{"compound": "Al5 Ni2 Rh1 Ru2", "space_group": "P4mm", "method": "r²SCAN-L", "D(E) averaged from about 0.4 eV below to about 0.4 eV above EF [states/eV per atom]": 0.456}
{"compound": "MnB", "space_group": "Cmcm", "system": "Lu substituting for Mn, 25% Lu", "method": "PBEsol+SOC", "D(E) averaged from about 0.4 eV below to about 0.4 eV above EF [states/eV per atom]": 0.642, "total magnetization of the cell [μB]": 5.198, "largest atomic spin magnetic moment [μB]": 2.148, "largest orbital moment magnitude on any atom [μB]": 0.024}
{"compound": "Y6RuIn2", "space_group": "P31m", "system": "Zr substituting for Y (14-fold site), 1 in 18", "method": "PBEsol", "D(E) averaged from about 0.4 eV below to about 0.4 eV above EF [states/eV per atom]": 1.208}
{"compound": "Ga3 Ge1 Ir1 Sc1 Sn1 Y2", "space_group": "Pm", "method": "PBEsol", "D(E) averaged from about 0.4 eV below to about 0.4 eV above EF [states/eV per atom]": 0.320, "Hill shear modulus [GPa]": 60.66, "aggregate Young's modulus Y (VRH) [GPa]": 150.4, "highest zone-center phonon frequency of the computed cell [cm⁻¹]": 230.6, "mixing energy relative to Y2ScIrGa3Ge2 and Y2ScIrGa3Sn2 in the Amm2 structure [meV/atom]": 7.850, "Poisson's ratio (Voigt–Reuss–Hill average)": 0.240}
{"compound": "Ag1 Pd2 Se4", "space_group": "Fd-3m", "method": "PBEsol", "D(E) averaged from about 0.4 eV below to about 0.4 eV above EF [states/eV per atom]": 0.494}
{"compound": "Ir3 Si1", "space_group": "I4/mcm", "system": "Pb on the Si site (Pb_{Si}), 1 of 8 replaced", "method": "r2SCAN", "D(E) averaged from about 0.4 eV below to about 0.4 eV above EF [states/eV per atom]": 0.558}
{"compound": "N1 O1 V16", "space_group": "Cmmm", "method": "LDA+U", "D(E) averaged from about 0.4 eV below to about 0.4 eV above EF [states/eV per atom]": 0.999}
{"compound": "In1 Pd4 Sc2 Y1", "space_group": "R-3m", "system": "Hf on the Y site (Hf_{Y}), 1 of 4 replaced", "method": "PBEsol", "D(E) averaged from about 0.4 eV below to about 0.4 eV above EF [states/eV per atom]": 0.581}
{"compound": "As2 Ba1 La1 Ni2", "space_group": "P-3m1", "method": "OFR2", "D(E) averaged from about 0.4 eV below to about 0.4 eV above EF [states/eV per atom]": 0.666}
{"compound": "4Hb-tantalum disulfide", "space_group": "P6_3/mmc", "system": "N on the S site (N_{S}) (site 1 of 2), 1 of 24 replaced", "method": "r²SCAN+D3(BJ)", "D(E) averaged from about 0.4 eV below to about 0.4 eV above EF [states/eV per atom]": 0.513}
{"compound": "MnNi5P", "space_group": "P4/mmm", "method": "HSE06", "D(E) averaged from about 0.4 eV below to about 0.4 eV above EF [states/eV per atom]": 0.277, "spin polarisation near the Fermi level [%]": -6.97, "largest atomic spin magnetic moment [μB]": 4.102}
{"compound": "Ir1 Ru1 Sn1 Ti1", "space_group": "I-4m2", "system": "Al on the Sn site (Al_{Sn}), 1 of 8 replaced", "method": "vdW-DF2", "D(E) averaged from about 0.4 eV below to about 0.4 eV above EF [states/eV per atom]": 0.396}
{"compound": "As2 Hf1 P2 Ti3", "space_group": "P3m1", "system": "C on the P site (C_{P}) (next to 6 Ti), 1 of 8 replaced", "method": "HSE06", "D(E) averaged from about 0.4 eV below to about 0.4 eV above EF [states/eV per atom]": 0.291}
{"compound": "Cu2 Hg1 Se1 Sn1 Te3", "space_group": "Cm", "system": "Br on the Se site (Br_{Se}), 1 of 4 replaced", "method": "GAM", "D(E) averaged from about 0.4 eV below to about 0.4 eV above EF [states/eV per atom]": 0.159}
{"compound": "Al8 Co1 Hf2", "space_group": "P4/mmm", "system": "neutral Al vacancy (V_{Al}) (site 3 of 3), supercell size: 33 atoms", "method": "PBEsol", "D(E) averaged from about 0.4 eV below to about 0.4 eV above EF [states/eV per atom]": 0.375}
{"compound": "B1 Ge2 Ru2 Sr1", "space_group": "P4/mmm", "method": "HSE06", "D(E) averaged from about 0.4 eV below to about 0.4 eV above EF [states/eV per atom]": 0.273}